CuIn [P6$_{3}$/mmc, hexagonal], uniaxial [1$\bar{1}$00] strain of +1.5% / MACE-MPA-0 (machine-learned potential) / mean atomic volume 19.4 Å^3/atom
TaNb3Mo4 [Pmmm], -0.8% uniaxial strain along [010] / PBEsol (remark: without LO-TO splitting) / top zone-centre optical mode 258 cm^-1
MgGa$_{2}$Se$_{2}$Te$_{2}$ [C2, monoclinic], -1% (100) biaxial strain / MACE-MPA-0 (machine-learned potential) / mean atomic volume 29.6 Å^3/atom
MnNi2O6 [P-31m] / r²SCAN+rVV10 (remark: doubtful) / c-axis lattice parameter 4.393 Å
TiCrNiAl [F$\bar{4}$3m, cubic], uniaxial [001] strain of -1.2% / MACE-MPA-0 (machine-learned potential) / mean atomic volume 13.3 Å^3/atom
La$_{2}$NbAsO$_{8}$ [I$\bar{4}$m2, tetragonal] / AM05 / mean atomic volume 15.7 Å^3/atom
BaMgCO3F2 [P63/m] / SevenNet-0 (machine-learned potential) / modulus of rigidity (Hill average) 22.59 GPa / Hill-averaged Young's modulus 59.48 GPa / stiffness matrix element C11 97.39 GPa / stiffness matrix element C12 62.33 GPa / stiffness matrix element C13 29.80 GPa / stiffness matrix element C33 69.14 GPa
Zn$_{4}$SnGeO$_{8}$ [C2/m, monoclinic] / MACE-MPA-0 (machine-learned potential) / bulk modulus B 144 GPa
CaMg3H4N4 [P2] / AM05 / one-third of the trace of the high-frequency dielectric tensor 4.084 / static refractive index n(0) averaged over directions 2.021
In2GaTe2Se [P-3m1] / r2SCAN (remark: doubtful) / electronic density of states near the Fermi level (within about 0.2 eV) 0.401 states/eV per atom
ZrSnS$_{3}$Te [P3m1, trigonal] / LDA / heat of formation -0.89 eV/atom
Ag$_{2}$NiAl$_{3}$ [P4/mmm, tetragonal], at the lattice parameters of Rh$_{2}$NiAl$_{3}$ / mBEEF / electronic density of states near the Fermi level (within about 0.2 eV) 0.168 states/eV per atom
BaTiV$_{2}$O$_{8}$ [C2/m, monoclinic] / MS0 / calculated bandgap energy 2.90 eV
SrZrPt2Zn2 [P-3m1] / PBEsol (remark: without LO-TO splitting) / top zone-centre optical mode 216 cm^-1
KRbAuBr3Cl [Pm] / AM05 / electronic density of states near the Fermi level (within about 0.4 eV) 0.317 states/eV per atom / maximum phonon frequency at Γ (simulation cell) 231.6 cm^-1
CaMg$_{2}$Se$_{3}$ [Immm, orthorhombic] / PET-OMAD-S (machine-learned potential) (remark: without LO-TO splitting) / top zone-centre optical mode 248 cm^-1
Zr$_{2}$Co$_{2}$Cu [Immm, orthorhombic] / EAM (force field) / wavenumber of the lowest-lying optical phonon at the Brillouin zone centre (negative if imaginary) 55.96 cm^-1
BSi$_{2}$As [I$\bar{4}$2d, tetragonal], at the lattice parameters of BSi$_{2}$P / PBEsol / electronic density of states near the Fermi level (within about 0.2 eV) 0.053 states/eV per atom
Rh$_{2}$PtCoAl$_{4}$ [R$\bar{3}$m, rhombohedral] / r2SCAN (remark: without LO-TO splitting) / top zone-centre optical mode 340 cm^-1
ZrAuAl [F$\bar{4}$3m, cubic], +1% (001) biaxial strain / r2SCAN / mean atomic volume 21.0 Å^3/atom
delafossite YCuO$_{2}$ [R$\bar{3}$m, rhombohedral], -2% (11$\bar{2}$0) biaxial strain / r²SCAN+SOC / mean atomic volume 15.0 Å^3/atom
ordered ZrIn$_{0.5}$Ga$_{0.5}$ [P4/mmm, tetragonal] / HSE06 / heat of formation -0.53 eV/atom
Sc$_{2}$Zr$_{3}$Zn$_{2}$ [R3m, rhombohedral] / PBEsol / modulus of rigidity (Hill average) 41.30 GPa / Hill-averaged Young's modulus 107.2 GPa / stiffness matrix element C11 158.1 GPa / stiffness matrix element C12 57.36 GPa / stiffness matrix element C13 48.87 GPa / stiffness matrix element C33 168.1 GPa
CsClF$_{6}$ [R$\bar{3}$m, rhombohedral], uniaxial [11$\bar{2}$0] strain of +1% / PBEsol / energy difference ΔE with respect to the unstrained lattice 0.059 meV/atom / uniaxial normal stress (compression negative) 0.099 GPa